Calculated properties

1. LiGdSi2N4 (Pc): DFT (r2SCAN) modulus of elasticity in shear 70 GPa, E-modulus 181 GPa
2. cubic lithium nickel germanide (Li2NiGe) (F-43m): r2SCAN+rVV10 modulus of elasticity in shear 53 GPa, E-modulus 132 GPa
3. monoclinic Li4Mn2V3Sb3O16 (Cm): r2SCAN+U modulus of elasticity in shear 51 GPa, E-modulus 133 GPa
4. Li10Mg3Zn7N10 (C222): DFT (r2SCAN) modulus of elasticity in shear 92 GPa, E-modulus 220 GPa